formula  symmetry  system  theory  remark  result
tetragonal lanthanum oxide iodide (LaOI)  P4/nmm, No. 129  temperature: 300, mass of: I, mass: 66.4  Boltzmann equation in r2SCAN+rVV10, with I's mass set to 66.4  -  mean lattice thermal conductivity at 300 K by the Boltzmann equation in r2SCAN, with one element's mass changed 7.64 W/(m K); lattice thermal conductivity in its best direction at 300 K by the Boltzmann equation in r2SCAN, with one element's mass changed 10.91 W/(m K); lattice thermal conductivity in its worst direction at 300 K by the Boltzmann equation in r2SCAN, with one element's mass changed 1.12 W/(m K); ratio of the best direction's lattice thermal conductivity to the worst's at 300 K by the Boltzmann equation in r2SCAN, with one element's mass changed 9.78; mean lattice thermal conductivity with one isotope of each element at 300 K by the Boltzmann equation in r2SCAN, with one element's mass changed 7.65 W/(m K); mean width of the phonons, as a share of their frequency, at 300 K by the Boltzmann equation in r2SCAN, with one element's mass changed 1.49 %
tetragonal MgHg₂ZnSe₄  I4̄, No. 82  temperature: 300, mass of: Hg, mass: 112.4  Boltzmann equation in r2SCAN+rVV10, with Hg's mass set to 112.4  -  mean lattice thermal conductivity at 300 K by the Boltzmann equation in r2SCAN, with one element's mass changed 0.91 W/(m K); lattice thermal conductivity in its best direction at 300 K by the Boltzmann equation in r2SCAN, with one element's mass changed 1.01 W/(m K); lattice thermal conductivity in its worst direction at 300 K by the Boltzmann equation in r2SCAN, with one element's mass changed 0.86 W/(m K); ratio of the best direction's lattice thermal conductivity to the worst's at 300 K by the Boltzmann equation in r2SCAN, with one element's mass changed 1.18; mean lattice thermal conductivity with one isotope of each element at 300 K by the Boltzmann equation in r2SCAN, with one element's mass changed 0.92 W/(m K); mean width of the phonons, as a share of their frequency, at 300 K by the Boltzmann equation in r2SCAN, with one element's mass changed 5.70 %
2H-LiNbS₂  P6₃/mmc, No. 194  temperature: 300, mass of: Li, mass: 1.0  Boltzmann equation in r2SCAN, with Li's mass set to 1  -  mean lattice thermal conductivity at 300 K by the Boltzmann equation in r2SCAN, with one element's mass changed 27.21 W/(m K); lattice thermal conductivity in its best direction at 300 K by the Boltzmann equation in r2SCAN, with one element's mass changed 36.27 W/(m K); lattice thermal conductivity in its worst direction at 300 K by the Boltzmann equation in r2SCAN, with one element's mass changed 9.10 W/(m K); ratio of the best direction's lattice thermal conductivity to the worst's at 300 K by the Boltzmann equation in r2SCAN, with one element's mass changed 3.98; mean lattice thermal conductivity with one isotope of each element at 300 K by the Boltzmann equation in r2SCAN, with one element's mass changed 27.95 W/(m K); mean width of the phonons, as a share of their frequency, at 300 K by the Boltzmann equation in r2SCAN, with one element's mass changed 1.30 %
orthorhombic LiBa₂AlGe₂  Ibam, No. 72  temperature: 300, mass of: Ba, mass: 39.1  Boltzmann equation in r2SCAN+rVV10, with Ba's mass set to 39.1  without scattering by electrons; metallic, and in good metals electrons carry most of the heat; the lattice part leaves out scattering by electrons, so may be too high  mean lattice thermal conductivity at 300 K by the Boltzmann equation in r2SCAN, with one element's mass changed 3.42 W/(m K); lattice thermal conductivity in its best direction at 300 K by the Boltzmann equation in r2SCAN, with one element's mass changed 4.58 W/(m K); lattice thermal conductivity in its worst direction at 300 K by the Boltzmann equation in r2SCAN, with one element's mass changed 2.01 W/(m K); ratio of the best direction's lattice thermal conductivity to the worst's at 300 K by the Boltzmann equation in r2SCAN, with one element's mass changed 2.28; mean lattice thermal conductivity with one isotope of each element at 300 K by the Boltzmann equation in r2SCAN, with one element's mass changed 3.51 W/(m K); lattice thermal conductivity along a at 300 K by the Boltzmann equation in r2SCAN, with one element's mass changed 3.67 W/(m K)
tetragonal Mg₂SnGeN₄  I4̄2m, No. 121  temperature: 300, mass of: Ge, mass: 28.1  Boltzmann equation in r2SCAN, with Ge's mass set to 28.1  -  mean lattice thermal conductivity at 300 K by the Boltzmann equation in r2SCAN, with one element's mass changed 53.06 W/(m K); lattice thermal conductivity in its best direction at 300 K by the Boltzmann equation in r2SCAN, with one element's mass changed 56.71 W/(m K); lattice thermal conductivity in its worst direction at 300 K by the Boltzmann equation in r2SCAN, with one element's mass changed 45.77 W/(m K); ratio of the best direction's lattice thermal conductivity to the worst's at 300 K by the Boltzmann equation in r2SCAN, with one element's mass changed 1.24; mean lattice thermal conductivity with one isotope of each element at 300 K by the Boltzmann equation in r2SCAN, with one element's mass changed 59.52 W/(m K); mean width of the phonons, as a share of their frequency, at 300 K by the Boltzmann equation in r2SCAN, with one element's mass changed 0.35 %
rhombohedral Sr₂Zr₇O₁₆  R3̄, No. 148  temperature: 300, mass of: Zr, mass: 178.5  Boltzmann equation in r2SCAN, with Zr's mass set to 178.5  -  mean lattice thermal conductivity at 300 K by the Boltzmann equation in r2SCAN, with one element's mass changed 5.68 W/(m K); lattice thermal conductivity in its best direction at 300 K by the Boltzmann equation in r2SCAN, with one element's mass changed 6.27 W/(m K); lattice thermal conductivity in its worst direction at 300 K by the Boltzmann equation in r2SCAN, with one element's mass changed 5.39 W/(m K); ratio of the best direction's lattice thermal conductivity to the worst's at 300 K by the Boltzmann equation in r2SCAN, with one element's mass changed 1.16; mean lattice thermal conductivity with one isotope of each element at 300 K by the Boltzmann equation in r2SCAN, with one element's mass changed 5.73 W/(m K); mean width of the phonons, as a share of their frequency, at 300 K by the Boltzmann equation in r2SCAN, with one element's mass changed 2.35 %
rhombohedral LuCuO₂  R3̄m, No. 166  temperature: 300, mass of: Lu, mass: 45.0  Boltzmann equation in r2SCAN, with Lu's mass set to 45  -  mean lattice thermal conductivity at 300 K by the Boltzmann equation in r2SCAN, with one element's mass changed 21.72 W/(m K); lattice thermal conductivity in its best direction at 300 K by the Boltzmann equation in r2SCAN, with one element's mass changed 25.71 W/(m K); lattice thermal conductivity in its worst direction at 300 K by the Boltzmann equation in r2SCAN, with one element's mass changed 19.72 W/(m K); ratio of the best direction's lattice thermal conductivity to the worst's at 300 K by the Boltzmann equation in r2SCAN, with one element's mass changed 1.30; mean lattice thermal conductivity with one isotope of each element at 300 K by the Boltzmann equation in r2SCAN, with one element's mass changed 22.41 W/(m K); mean width of the phonons, as a share of their frequency, at 300 K by the Boltzmann equation in r2SCAN, with one element's mass changed 1.20 %
monoclinic Ge₃AsP₂  C2/m, No. 12  temperature: 300, mass of: P, mass: 74.9  Boltzmann equation in r2SCAN+rVV10, with P's mass set to 74.9  -  mean lattice thermal conductivity at 300 K by the Boltzmann equation in r2SCAN, with one element's mass changed 16.94 W/(m K); lattice thermal conductivity in its best direction at 300 K by the Boltzmann equation in r2SCAN, with one element's mass changed 34.99 W/(m K); lattice thermal conductivity in its worst direction at 300 K by the Boltzmann equation in r2SCAN, with one element's mass changed 2.09 W/(m K); ratio of the best direction's lattice thermal conductivity to the worst's at 300 K by the Boltzmann equation in r2SCAN, with one element's mass changed 16.72; mean lattice thermal conductivity with one isotope of each element at 300 K by the Boltzmann equation in r2SCAN, with one element's mass changed 17.95 W/(m K); mean width of the phonons, as a share of their frequency, at 300 K by the Boltzmann equation in r2SCAN, with one element's mass changed 0.43 %
Ga2AlN3  Cmc21  temperature: 300, grain: 20, mass of: Al, mass: 69.7  Boltzmann equation in r2SCAN, with Al's mass set to 69.7  -  mean lattice thermal conductivity at 300 K by the Boltzmann equation in r2SCAN, with one element's mass changed 199.96 W/(m K); lattice thermal conductivity in its best direction at 300 K by the Boltzmann equation in r2SCAN, with one element's mass changed 210.16 W/(m K); lattice thermal conductivity in its worst direction at 300 K by the Boltzmann equation in r2SCAN, with one element's mass changed 185.06 W/(m K); ratio of the best direction's lattice thermal conductivity to the worst's at 300 K by the Boltzmann equation in r2SCAN, with one element's mass changed 1.14; mean lattice thermal conductivity with one isotope of each element at 300 K by the Boltzmann equation in r2SCAN, with one element's mass changed 239.13 W/(m K); mean width of the phonons, as a share of their frequency, at 300 K by the Boltzmann equation in r2SCAN, with one element's mass changed 0.21 %
orthorhombic ZnSnAsP  I2₁2₁2₁, No. 24  temperature: 300, mass of: Sn, mass: 72.6  Boltzmann equation in r2SCAN, with Sn's mass set to 72.6  -  mean lattice thermal conductivity at 300 K by the Boltzmann equation in r2SCAN, with one element's mass changed 19.77 W/(m K); lattice thermal conductivity in its best direction at 300 K by the Boltzmann equation in r2SCAN, with one element's mass changed 21.19 W/(m K); lattice thermal conductivity in its worst direction at 300 K by the Boltzmann equation in r2SCAN, with one element's mass changed 18.29 W/(m K); ratio of the best direction's lattice thermal conductivity to the worst's at 300 K by the Boltzmann equation in r2SCAN, with one element's mass changed 1.16; mean lattice thermal conductivity with one isotope of each element at 300 K by the Boltzmann equation in r2SCAN, with one element's mass changed 20.43 W/(m K); mean width of the phonons, as a share of their frequency, at 300 K by the Boltzmann equation in r2SCAN, with one element's mass changed 0.82 %
orthorhombic CsCu₂TaSe₄  Ama2, No. 40  temperature: 300, mass of: Cs, mass: 39.1  Boltzmann equation in r2SCAN, with Cs's mass set to 39.1  -  mean lattice thermal conductivity at 300 K by the Boltzmann equation in r2SCAN, with one element's mass changed 0.80 W/(m K); lattice thermal conductivity in its best direction at 300 K by the Boltzmann equation in r2SCAN, with one element's mass changed 1.48 W/(m K); lattice thermal conductivity in its worst direction at 300 K by the Boltzmann equation in r2SCAN, with one element's mass changed 0.26 W/(m K); ratio of the best direction's lattice thermal conductivity to the worst's at 300 K by the Boltzmann equation in r2SCAN, with one element's mass changed 5.64; mean lattice thermal conductivity with one isotope of each element at 300 K by the Boltzmann equation in r2SCAN, with one element's mass changed 0.81 W/(m K); mean width of the phonons, as a share of their frequency, at 300 K by the Boltzmann equation in r2SCAN, with one element's mass changed 2.99 %
gamma-magnesium orthogermanate  -  temperature: 300, mass of: Ge, mass: 28.1  Boltzmann equation in r2SCAN, with Ge's mass set to 28.1  -  mean lattice thermal conductivity at 300 K by the Boltzmann equation in r2SCAN, with one element's mass changed 42.43 W/(m K); lattice thermal conductivity in its best direction at 300 K by the Boltzmann equation in r2SCAN, with one element's mass changed 42.43 W/(m K); lattice thermal conductivity in its worst direction at 300 K by the Boltzmann equation in r2SCAN, with one element's mass changed 42.43 W/(m K); ratio of the best direction's lattice thermal conductivity to the worst's at 300 K by the Boltzmann equation in r2SCAN, with one element's mass changed 1.00; mean lattice thermal conductivity with one isotope of each element at 300 K by the Boltzmann equation in r2SCAN, with one element's mass changed 44.40 W/(m K); mean width of the phonons, as a share of their frequency, at 300 K by the Boltzmann equation in r2SCAN, with one element's mass changed 0.71 %
orthorhombic CZGeS  -  temperature: 300, mass of: Ge, mass: 28.1  Boltzmann equation in r2SCAN, with Ge's mass set to 28.1  -  mean lattice thermal conductivity at 300 K by the Boltzmann equation in r2SCAN, with one element's mass changed 8.13 W/(m K); lattice thermal conductivity in its best direction at 300 K by the Boltzmann equation in r2SCAN, with one element's mass changed 8.95 W/(m K); lattice thermal conductivity in its worst direction at 300 K by the Boltzmann equation in r2SCAN, with one element's mass changed 7.23 W/(m K); ratio of the best direction's lattice thermal conductivity to the worst's at 300 K by the Boltzmann equation in r2SCAN, with one element's mass changed 1.24; mean lattice thermal conductivity with one isotope of each element at 300 K by the Boltzmann equation in r2SCAN, with one element's mass changed 8.22 W/(m K); mean width of the phonons, as a share of their frequency, at 300 K by the Boltzmann equation in r2SCAN, with one element's mass changed 2.60 %
h-yttrium indate  -  temperature: 300, mass of: In, mass: 183.8  Boltzmann equation in r2SCAN, with In's mass set to 183.8  -  mean lattice thermal conductivity at 300 K by the Boltzmann equation in r2SCAN, with one element's mass changed 12.46 W/(m K); lattice thermal conductivity in its best direction at 300 K by the Boltzmann equation in r2SCAN, with one element's mass changed 12.60 W/(m K); lattice thermal conductivity in its worst direction at 300 K by the Boltzmann equation in r2SCAN, with one element's mass changed 12.18 W/(m K); ratio of the best direction's lattice thermal conductivity to the worst's at 300 K by the Boltzmann equation in r2SCAN, with one element's mass changed 1.03; mean lattice thermal conductivity with one isotope of each element at 300 K by the Boltzmann equation in r2SCAN, with one element's mass changed 12.57 W/(m K); mean width of the phonons, as a share of their frequency, at 300 K by the Boltzmann equation in r2SCAN, with one element's mass changed 1.85 %
monoclinic PbZrO₄  P2/c, No. 13  temperature: 300, mass of: Pb, mass: 91.2  Boltzmann equation in r2SCAN, with Pb's mass set to 91.2  -  mean lattice thermal conductivity at 300 K by the Boltzmann equation in r2SCAN, with one element's mass changed 10.04 W/(m K); lattice thermal conductivity in its best direction at 300 K by the Boltzmann equation in r2SCAN, with one element's mass changed 11.15 W/(m K); lattice thermal conductivity in its worst direction at 300 K by the Boltzmann equation in r2SCAN, with one element's mass changed 8.25 W/(m K); ratio of the best direction's lattice thermal conductivity to the worst's at 300 K by the Boltzmann equation in r2SCAN, with one element's mass changed 1.35; mean lattice thermal conductivity with one isotope of each element at 300 K by the Boltzmann equation in r2SCAN, with one element's mass changed 10.10 W/(m K); mean width of the phonons, as a share of their frequency, at 300 K by the Boltzmann equation in r2SCAN, with one element's mass changed 1.70 %
tetragonal V₈O  P4₂/mnm, No. 136  temperature: 300, mass of: O, mass: 157.0  Boltzmann equation in r2SCAN, with O's mass set to 157  without scattering by electrons; metallic, and in good metals electrons carry most of the heat; the lattice part leaves out scattering by electrons, so may be too high  mean lattice thermal conductivity at 300 K by the Boltzmann equation in r2SCAN, with one element's mass changed 18.43 W/(m K); lattice thermal conductivity in its best direction at 300 K by the Boltzmann equation in r2SCAN, with one element's mass changed 27.23 W/(m K); lattice thermal conductivity in its worst direction at 300 K by the Boltzmann equation in r2SCAN, with one element's mass changed 14.03 W/(m K); ratio of the best direction's lattice thermal conductivity to the worst's at 300 K by the Boltzmann equation in r2SCAN, with one element's mass changed 1.94; mean lattice thermal conductivity with one isotope of each element at 300 K by the Boltzmann equation in r2SCAN, with one element's mass changed 18.46 W/(m K); lattice thermal conductivity along a at 300 K by the Boltzmann equation in r2SCAN, with one element's mass changed 14.03 W/(m K)
tetragonal Ba₄OF₆  P4₂/nmc, No. 137  temperature: 300, mass of: Ba, mass: 300.0  Boltzmann equation in r2SCAN, with Ba's mass set to 300  -  mean lattice thermal conductivity at 300 K by the Boltzmann equation in r2SCAN, with one element's mass changed 3.89 W/(m K); lattice thermal conductivity in its best direction at 300 K by the Boltzmann equation in r2SCAN, with one element's mass changed 4.02 W/(m K); lattice thermal conductivity in its worst direction at 300 K by the Boltzmann equation in r2SCAN, with one element's mass changed 3.61 W/(m K); ratio of the best direction's lattice thermal conductivity to the worst's at 300 K by the Boltzmann equation in r2SCAN, with one element's mass changed 1.11; mean lattice thermal conductivity with one isotope of each element at 300 K by the Boltzmann equation in r2SCAN, with one element's mass changed 3.92 W/(m K); mean width of the phonons, as a share of their frequency, at 300 K by the Boltzmann equation in r2SCAN, with one element's mass changed 3.08 %
rhombohedral Nb₃N₂  R3̄c, No. 167  temperature: 300, mass of: N, mass: 35.0  Boltzmann equation in r2SCAN, with N's mass set to 35  without scattering by electrons; metallic, and in good metals electrons carry most of the heat; the lattice part leaves out scattering by electrons, so may be too high  mean lattice thermal conductivity at 300 K by the Boltzmann equation in r2SCAN, with one element's mass changed 31.45 W/(m K); lattice thermal conductivity in its best direction at 300 K by the Boltzmann equation in r2SCAN, with one element's mass changed 31.57 W/(m K); lattice thermal conductivity in its worst direction at 300 K by the Boltzmann equation in r2SCAN, with one element's mass changed 31.21 W/(m K); ratio of the best direction's lattice thermal conductivity to the worst's at 300 K by the Boltzmann equation in r2SCAN, with one element's mass changed 1.01; mean lattice thermal conductivity with one isotope of each element at 300 K by the Boltzmann equation in r2SCAN, with one element's mass changed 31.46 W/(m K); lattice thermal conductivity along a at 300 K by the Boltzmann equation in r2SCAN, with one element's mass changed 31.57 W/(m K)
orthorhombic Ba₂ZnS₃  Pnma, No. 62  temperature: 300, mass of: Ba, mass: 40.0  Boltzmann equation in r2SCAN+rVV10, with Ba's mass set to 40  -  mean lattice thermal conductivity at 300 K by the Boltzmann equation in r2SCAN, with one element's mass changed 2.65 W/(m K); lattice thermal conductivity in its best direction at 300 K by the Boltzmann equation in r2SCAN, with one element's mass changed 3.26 W/(m K); lattice thermal conductivity in its worst direction at 300 K by the Boltzmann equation in r2SCAN, with one element's mass changed 2.21 W/(m K); ratio of the best direction's lattice thermal conductivity to the worst's at 300 K by the Boltzmann equation in r2SCAN, with one element's mass changed 1.48; mean lattice thermal conductivity with one isotope of each element at 300 K by the Boltzmann equation in r2SCAN, with one element's mass changed 2.68 W/(m K); mean width of the phonons, as a share of their frequency, at 300 K by the Boltzmann equation in r2SCAN, with one element's mass changed 1.76 %
HgSnAs2  I-42d  temperature: 300, grain: 20, mass of: Hg, mass: 112.4  Boltzmann equation in r2SCAN+rVV10, with Hg's mass set to 112.4  without scattering by electrons  mean lattice thermal conductivity at 300 K by the Boltzmann equation in r2SCAN, with one element's mass changed 1.55 W/(m K); lattice thermal conductivity in its best direction at 300 K by the Boltzmann equation in r2SCAN, with one element's mass changed 1.59 W/(m K); lattice thermal conductivity in its worst direction at 300 K by the Boltzmann equation in r2SCAN, with one element's mass changed 1.48 W/(m K); ratio of the best direction's lattice thermal conductivity to the worst's at 300 K by the Boltzmann equation in r2SCAN, with one element's mass changed 1.07; mean lattice thermal conductivity with one isotope of each element at 300 K by the Boltzmann equation in r2SCAN, with one element's mass changed 1.55 W/(m K); lattice thermal conductivity along a at 300 K by the Boltzmann equation in r2SCAN, with one element's mass changed 1.59 W/(m K)
trigonal Bi₄In₂S₉  P3̄c1, No. 165  temperature: 300, mass of: S, mass: 79.0  Boltzmann equation in r2SCAN+rVV10, with S's mass set to 79  -  mean lattice thermal conductivity at 300 K by the Boltzmann equation in r2SCAN, with one element's mass changed 1.02 W/(m K); lattice thermal conductivity in its best direction at 300 K by the Boltzmann equation in r2SCAN, with one element's mass changed 1.09 W/(m K); lattice thermal conductivity in its worst direction at 300 K by the Boltzmann equation in r2SCAN, with one element's mass changed 0.98 W/(m K); ratio of the best direction's lattice thermal conductivity to the worst's at 300 K by the Boltzmann equation in r2SCAN, with one element's mass changed 1.11; mean lattice thermal conductivity with one isotope of each element at 300 K by the Boltzmann equation in r2SCAN, with one element's mass changed 1.02 W/(m K); mean width of the phonons, as a share of their frequency, at 300 K by the Boltzmann equation in r2SCAN, with one element's mass changed 5.47 %
Cu2HgSiTe3S  Cm  temperature: 300, mass of: Si, mass: 72.6  Boltzmann equation in r2SCAN+rVV10, with Si's mass set to 72.6  -  mean lattice thermal conductivity at 300 K by the Boltzmann equation in r2SCAN, with one element's mass changed 1.30 W/(m K); lattice thermal conductivity in its best direction at 300 K by the Boltzmann equation in r2SCAN, with one element's mass changed 1.49 W/(m K); lattice thermal conductivity in its worst direction at 300 K by the Boltzmann equation in r2SCAN, with one element's mass changed 1.08 W/(m K); ratio of the best direction's lattice thermal conductivity to the worst's at 300 K by the Boltzmann equation in r2SCAN, with one element's mass changed 1.38; mean lattice thermal conductivity with one isotope of each element at 300 K by the Boltzmann equation in r2SCAN, with one element's mass changed 1.31 W/(m K); mean width of the phonons, as a share of their frequency, at 300 K by the Boltzmann equation in r2SCAN, with one element's mass changed 3.41 %
monoclinic La(CN₂)Br  P2₁/m, No. 11  temperature: 300, mass of: N, mass: 56.0  Boltzmann equation in r2SCAN, with N's mass set to 56  -  mean lattice thermal conductivity at 300 K by the Boltzmann equation in r2SCAN, with one element's mass changed 3.30 W/(m K); lattice thermal conductivity in its best direction at 300 K by the Boltzmann equation in r2SCAN, with one element's mass changed 3.63 W/(m K); lattice thermal conductivity in its worst direction at 300 K by the Boltzmann equation in r2SCAN, with one element's mass changed 2.64 W/(m K); ratio of the best direction's lattice thermal conductivity to the worst's at 300 K by the Boltzmann equation in r2SCAN, with one element's mass changed 1.38; mean lattice thermal conductivity with one isotope of each element at 300 K by the Boltzmann equation in r2SCAN, with one element's mass changed 3.31 W/(m K); mean width of the phonons, as a share of their frequency, at 300 K by the Boltzmann equation in r2SCAN, with one element's mass changed 1.23 %
monoclinic HgGa₄Sb₄Te  Cm, No. 8  temperature: 300, mass of: Hg, mass: 69.7  Boltzmann equation in r2SCAN+rVV10, with Hg's mass set to 69.7  -  mean lattice thermal conductivity at 300 K by the Boltzmann equation in r2SCAN, with one element's mass changed 5.29 W/(m K); lattice thermal conductivity in its best direction at 300 K by the Boltzmann equation in r2SCAN, with one element's mass changed 6.39 W/(m K); lattice thermal conductivity in its worst direction at 300 K by the Boltzmann equation in r2SCAN, with one element's mass changed 4.68 W/(m K); ratio of the best direction's lattice thermal conductivity to the worst's at 300 K by the Boltzmann equation in r2SCAN, with one element's mass changed 1.36; mean lattice thermal conductivity with one isotope of each element at 300 K by the Boltzmann equation in r2SCAN, with one element's mass changed 5.34 W/(m K); mean width of the phonons, as a share of their frequency, at 300 K by the Boltzmann equation in r2SCAN, with one element's mass changed 1.30 %
orthorhombic CaGaON  Pca2₁, No. 29  temperature: 300, mass of: Ga, mass: 114.8  Boltzmann equation in r2SCAN, with Ga's mass set to 114.8  -  mean lattice thermal conductivity at 300 K by the Boltzmann equation in r2SCAN, with one element's mass changed 7.18 W/(m K); lattice thermal conductivity in its best direction at 300 K by the Boltzmann equation in r2SCAN, with one element's mass changed 8.41 W/(m K); lattice thermal conductivity in its worst direction at 300 K by the Boltzmann equation in r2SCAN, with one element's mass changed 5.58 W/(m K); ratio of the best direction's lattice thermal conductivity to the worst's at 300 K by the Boltzmann equation in r2SCAN, with one element's mass changed 1.51; mean lattice thermal conductivity with one isotope of each element at 300 K by the Boltzmann equation in r2SCAN, with one element's mass changed 7.27 W/(m K); mean width of the phonons, as a share of their frequency, at 300 K by the Boltzmann equation in r2SCAN, with one element's mass changed 2.44 %
Sr2(CN2)Cl2  C2/m  temperature: 300, mass of: Cl, mass: 88.0  Boltzmann equation in r2SCAN, with Cl's mass set to 88  -  mean lattice thermal conductivity at 300 K by the Boltzmann equation in r2SCAN, with one element's mass changed 3.20 W/(m K); lattice thermal conductivity in its best direction at 300 K by the Boltzmann equation in r2SCAN, with one element's mass changed 3.61 W/(m K); lattice thermal conductivity in its worst direction at 300 K by the Boltzmann equation in r2SCAN, with one element's mass changed 2.74 W/(m K); ratio of the best direction's lattice thermal conductivity to the worst's at 300 K by the Boltzmann equation in r2SCAN, with one element's mass changed 1.32; mean lattice thermal conductivity with one isotope of each element at 300 K by the Boltzmann equation in r2SCAN, with one element's mass changed 3.25 W/(m K); mean width of the phonons, as a share of their frequency, at 300 K by the Boltzmann equation in r2SCAN, with one element's mass changed 2.03 %
hexagonal Er₂CTe  P6₃/mmc, No. 194  temperature: 300, mass of: C, mass: 36.0  Boltzmann equation in r2SCAN+rVV10, with C's mass set to 36  without scattering by electrons; metallic, and in good metals electrons carry most of the heat; the lattice part leaves out scattering by electrons, so may be too high  mean lattice thermal conductivity at 300 K by the Boltzmann equation in r2SCAN, with one element's mass changed 4.82 W/(m K); lattice thermal conductivity in its best direction at 300 K by the Boltzmann equation in r2SCAN, with one element's mass changed 4.82 W/(m K); lattice thermal conductivity in its worst direction at 300 K by the Boltzmann equation in r2SCAN, with one element's mass changed 4.80 W/(m K); ratio of the best direction's lattice thermal conductivity to the worst's at 300 K by the Boltzmann equation in r2SCAN, with one element's mass changed 1.00; mean lattice thermal conductivity with one isotope of each element at 300 K by the Boltzmann equation in r2SCAN, with one element's mass changed 4.90 W/(m K); lattice thermal conductivity along a at 300 K by the Boltzmann equation in r2SCAN, with one element's mass changed 4.82 W/(m K)
orthorhombic LiMgInO₃  Imm2, No. 44  temperature: 300, mass of: In, mass: 24.0  Boltzmann equation in r2SCAN, with In's mass set to 24  -  mean lattice thermal conductivity at 300 K by the Boltzmann equation in r2SCAN, with one element's mass changed 9.67 W/(m K); lattice thermal conductivity in its best direction at 300 K by the Boltzmann equation in r2SCAN, with one element's mass changed 10.89 W/(m K); lattice thermal conductivity in its worst direction at 300 K by the Boltzmann equation in r2SCAN, with one element's mass changed 7.55 W/(m K); ratio of the best direction's lattice thermal conductivity to the worst's at 300 K by the Boltzmann equation in r2SCAN, with one element's mass changed 1.44; mean lattice thermal conductivity with one isotope of each element at 300 K by the Boltzmann equation in r2SCAN, with one element's mass changed 9.75 W/(m K); mean width of the phonons, as a share of their frequency, at 300 K by the Boltzmann equation in r2SCAN, with one element's mass changed 3.56 %
chalcopyrite magnesium silicon arsenide  -  temperature: 300, mass of: Mg, mass: 112.4  Boltzmann equation in r2SCAN, with Mg's mass set to 112.4  -  mean lattice thermal conductivity at 300 K by the Boltzmann equation in r2SCAN, with one element's mass changed 10.38 W/(m K); lattice thermal conductivity in its best direction at 300 K by the Boltzmann equation in r2SCAN, with one element's mass changed 10.76 W/(m K); lattice thermal conductivity in its worst direction at 300 K by the Boltzmann equation in r2SCAN, with one element's mass changed 9.61 W/(m K); ratio of the best direction's lattice thermal conductivity to the worst's at 300 K by the Boltzmann equation in r2SCAN, with one element's mass changed 1.12; mean lattice thermal conductivity with one isotope of each element at 300 K by the Boltzmann equation in r2SCAN, with one element's mass changed 10.84 W/(m K); mean width of the phonons, as a share of their frequency, at 300 K by the Boltzmann equation in r2SCAN, with one element's mass changed 0.72 %
chalcopyrite CGSe  I4̄2d, No. 122  temperature: 300, mass of: Se, mass: 127.6  Boltzmann equation in r2SCAN, with Se's mass set to 127.6  -  mean lattice thermal conductivity at 300 K by the Boltzmann equation in r2SCAN, with one element's mass changed 9.16 W/(m K); lattice thermal conductivity in its best direction at 300 K by the Boltzmann equation in r2SCAN, with one element's mass changed 9.48 W/(m K); lattice thermal conductivity in its worst direction at 300 K by the Boltzmann equation in r2SCAN, with one element's mass changed 9.01 W/(m K); ratio of the best direction's lattice thermal conductivity to the worst's at 300 K by the Boltzmann equation in r2SCAN, with one element's mass changed 1.05; mean lattice thermal conductivity with one isotope of each element at 300 K by the Boltzmann equation in r2SCAN, with one element's mass changed 9.35 W/(m K); mean width of the phonons, as a share of their frequency, at 300 K by the Boltzmann equation in r2SCAN, with one element's mass changed 1.30 %
tetragonal BaZn₂BeO₄  I4̄2m, No. 121  temperature: 300, grain: 20, mass of: Ba, mass: 87.6  Boltzmann equation in r2SCAN, with Ba's mass set to 87.6  -  mean lattice thermal conductivity at 300 K by the Boltzmann equation in r2SCAN, with one element's mass changed 5.05 W/(m K); lattice thermal conductivity in its best direction at 300 K by the Boltzmann equation in r2SCAN, with one element's mass changed 5.52 W/(m K); lattice thermal conductivity in its worst direction at 300 K by the Boltzmann equation in r2SCAN, with one element's mass changed 4.11 W/(m K); ratio of the best direction's lattice thermal conductivity to the worst's at 300 K by the Boltzmann equation in r2SCAN, with one element's mass changed 1.34; mean lattice thermal conductivity with one isotope of each element at 300 K by the Boltzmann equation in r2SCAN, with one element's mass changed 5.10 W/(m K); mean width of the phonons, as a share of their frequency, at 300 K by the Boltzmann equation in r2SCAN, with one element's mass changed 2.99 %
monoclinic CaLaMgTaO₆  Pc, No. 7  temperature: 300, mass of: La, mass: 40.1  Boltzmann equation in r2SCAN, with La's mass set to 40.1  -  mean lattice thermal conductivity at 300 K by the Boltzmann equation in r2SCAN, with one element's mass changed 4.14 W/(m K); lattice thermal conductivity in its best direction at 300 K by the Boltzmann equation in r2SCAN, with one element's mass changed 4.51 W/(m K); lattice thermal conductivity in its worst direction at 300 K by the Boltzmann equation in r2SCAN, with one element's mass changed 3.78 W/(m K); ratio of the best direction's lattice thermal conductivity to the worst's at 300 K by the Boltzmann equation in r2SCAN, with one element's mass changed 1.19; mean lattice thermal conductivity with one isotope of each element at 300 K by the Boltzmann equation in r2SCAN, with one element's mass changed 4.15 W/(m K); mean width of the phonons, as a share of their frequency, at 300 K by the Boltzmann equation in r2SCAN, with one element's mass changed 2.47 %